Crystal  System  Theory  Remark  Shortest bond from adsorbate O to surface Ti [Å]
AlMe2(OiPr) adsorbed on bare C54-TiSi2(001)  coverage 0.64 per nm², intact  rev-vdW-DF2  the thin slab distorts; the surface is metastable, as it has a lower form; a bond of the surface opens  2.09